formula, symmetry, method, result
TlBiSnS3, No. 11, r2SCAN+rVV10, electron mass within layers 0.23 m_e; electron density of states mass 0.36 m_e; effective density of conduction states at 300 K 5.4e+18 per cm³; distance to the next conduction band 0.31 eV; hole mass 0.38 m_e; hole mass within layers 0.29 m_e
HgCd2, No. 139, r2SCAN, plasma frequency 7.76 eV; rms Fermi velocity 13.5 ×10⁵ m/s; resistivity times mean free path 11.4 ×10⁻¹⁶ Ω m²; lowest plasma frequency 7.62 eV; highest plasma frequency 7.83 eV; resistivity times mean free path along best axis 11.3 ×10⁻¹⁶ Ω m²
C12H12CoO6, No. 14, r2SCAN+rVV10, volume 9.3 Å³ per atom
Cs3KMn2Cl8, No. 164, r2SCAN+U+rVV10, formation energy -2.00 eV per atom